Computed values

* 4H-SiC (space group P63mc), B on C's site, 4H polytype, quasi-cubic (k) C site, charge -1, no free-carrier scattering, 1e20 defects/cm³, 300 K, relaxation-time approximation: PBEsol (partly with r2SCAN force constants) + T-matrix and Boltzmann transport (remark: the same calculation in r2SCAN missed its lab check on dopants that give free carriers; the defect's scattering is probably a little low; the change in the bonds probably reaches beyond the atoms calculated) phonon frequency (below which 50% of the heat is carried) 4.5 THz, phonon mean free path (below which 50% of the heat is carried) 1000 nm
* diamond (carbon), Na interstitial (Na_i), charge +1, no free-carrier scattering, 1e20 defects/cm³, 300 K, relaxation-time approximation: r2SCAN + T-matrix and Boltzmann transport (remark: this method missed its lab check on dopants that give free carriers) phonon frequency (below which 50% of the heat is carried) 4.5 THz, phonon mean free path (below which 50% of the heat is carried) 2500 nm